We ran r2SCAN on NiGe$_{4}$ in R$\bar{3}$m and found that its volume is 19.1 Å³/atom.
When TmWO$_{7}$P in P$\bar{1}$ is calculated with r2SCAN+rVV10, the volume is 12.3 Å³/atom.
When Pt$_{4}$Zr$_{3}$Th in Pmma is calculated with r2SCAN, the volume is 20.5 Å³/atom.
When Re$_{4}$La$_{2}$SrO$_{12}$ in Pmm2 is calculated with HSE06, the volume is 12.8 Å³/atom.
When BeHgO$_{2}$ in Pna2$_{1}$ is calculated with r2SCAN+rVV10, the volume is 10.8 Å³/atom.
When Ti2FeCoSi in P1 is calculated with r2SCAN, the volume is 13.1 Å³/atom.
When CoLa$_{2}$Sb$_{4}$ in P$\bar{4}$m2 is calculated with r2SCAN, the volume is 28.1 Å³/atom.
We ran r2SCAN on WV$_{6}$Y in P4/nmm and found that its volume is 16.0 Å³/atom.